1. Y/Mo co-substituted Pca2₁ ZrO2 (Y on 12.5% of cation sites, Mo on 6.25% of cation sites), unstressed, one Zr26Y4Mo2O64 SQS, uniform polarization inversion, SA-type oxygen displacement across the cation planes, Pbcm structure on the path: HSE06 on r²SCAN+rVV10 geometries calculated E_g (at the transition state) 2.5 eV
2. rutile TiO2 with 2 Al for Ti and 1 O vacancy in 16 formula units, lowest arrangement found, stress-free, space group Fmm2: DD-PBE0 on r²SCAN+rVV10 geometries (remark: not checked against measurements) calculated E_g 3.3 eV